Calculated properties

When Mg2W3Si4 in #14 is calculated with r2SCAN, the net magnetic moment μ is 0.00 μB/atom.
When Mn3FeIr2 in P1 is calculated with r2SCAN (remark: the magnetic order is undecided), the net magnetic moment μ is 0.00 μB/atom.
We ran r2SCAN on NbRuIn2Sn3 in #42 and found that its net magnetic moment μ is 0.00 μB/atom.
We ran r2SCAN on Mg2Sc2O5 in P-1 and found that its net magnetic moment μ is 0.00 μB/atom.